* NbSiCSn (P3m1): rev-vdW-DF2 ΔHf 0.4 eV per atom
* Au3Ag2Cu2Al2 (P3m1, no. 156): SevenNet-0 (machine-learned potential) ΔHf -0.2 eV per atom
* In2Ga2Al3P7 (I-4m2, no. 119): PET-OMAD-S (machine-learned potential) ΔHf -0.4 eV per atom
* Cs2LiGaI6 (P4/mmm, no. 123): PBEsol ΔHf -1.2 eV per atom
* Tb2MnAl12 (P4/nbm): PBE ΔHf -0.2 eV per atom
* Cr5P4I4 (P3m1, no. 156): revPBE (remark: doubtful: it includes the strain energy of another functional's geometry) ΔHf 0.0 eV per atom
* MgNi4S6 (R-3): MACE-MPA-0 (machine-learned potential) ΔHf -0.4 eV per atom
* In2GaAlS6 (Cm, no. 8): PBE+D3(BJ) (remark: doubtful: it includes the strain energy of another functional's geometry) ΔHf -0.8 eV per atom